DFT results

According to harmonic transition-state theory on r2SCAN+rVV10//rev-vdW-DF2, CHOH(a) → CH(a) + OH(a) on the platinum (111) surface (remark: the same calculation in rev-vdW-DF2 missed its lab check on barriers) has a log10 of the forward rate constant in s⁻¹ at 200 °C of 2.6, a log10 of the forward rate constant in s⁻¹ at 300 °C of 4.5, a log10 of the forward rate constant in s⁻¹ at 400 °C of 5.8 and a log10(k_rev/s⁻¹) at 300 °C, per site at unit coverages of 4.5. According to harmonic transition-state theory on RPBE//rev-vdW-DF2, the reaction HCOOH* + I* → HCOO* + HI* on the Cu(111) surface has a log10 k_fwd (s⁻¹ per site, unit coverages) at 200 °C of 1.1, a log10 k_fwd (s⁻¹ per site, unit coverages) at 300 °C of 3.0, a log10 k_fwd (s⁻¹ per site, unit coverages) at 400 °C of 4.4 and a log10(k_rev/s⁻¹) at 300 °C, per site at unit coverages of 12.7. According to harmonic transition-state theory on rev-vdW-DF2, CHC* → C2* + H* on Ru(0001) precovered with 7.9 CO/nm² (A = 1.02 nm²) (remark: this method missed its lab check on clean surfaces' barriers) has a log10 of the forward rate constant in s⁻¹ at 200 °C of -2.7, a log10 of the forward rate constant in s⁻¹ at 300 °C of 0.1, a log10 of the forward rate constant in s⁻¹ at 400 °C of 2.1 and a log10(k_rev/s⁻¹) at 300 °C, per site at unit coverages of 5.5. According to harmonic transition-state theory on optB88-vdW//rev-vdW-DF2, CHCHCCH(a) → C₂H₂(a) + CHC(a) on the molybdenum (110) surface (remark: the same calculation in rev-vdW-DF2 missed its lab check on barriers) has a log10 of the forward rate constant in s⁻¹ at 200 °C of 8.4, a log10 of the forward rate constant in s⁻¹ at 300 °C of 9.2, a log10 of the forward rate constant in s⁻¹ at 400 °C of 9.8 and a log10(k_rev/s⁻¹) at 300 °C, per site at unit coverages of 0.6.